Calculated properties

compound; symmetry; theory; result
orthorhombic Ag2CrO4; -; r2SCAN+rVV10; net magnetic moment μ 0.00 μ_B/atom
rhombohedral Li2TiWO6; R3, rhombohedral; r2SCAN meta-GGA; static εr 36.7
NaCaZn2Ge2; P-3m1; r2SCAN meta-GGA; net magnetic moment μ 0.00 μ_B/atom
AcOCl; P4/nmm; GGA-PBEsol; E_f -3.23 eV per atom